Calculations on OH⁻-induced splitting of GaCl2(H2O)-NHGa(OH)2(H2O) (GaN model cluster) at its Ga–N bond under aqueous conditions (with 3 extra water molecules treated explicitly, 1 mol L⁻¹ etchant, via hydrolysis) with ωB97M-V/C-PCM//B3LYP-D4 (remark: this method missed its lab check; the change with temperature is unreliable; the metal has fewer neighbors than in many solids, so may react far more easily than its film; the metal may hold too few waters; ωB97M-V's barriers on metals are below measured ones; forms with a further bridge, which can be much lower, were left out) yield a log10 of the Eyring rate per bond in s⁻¹ (80 °C, 1 mol/L of etchant) of 4.8.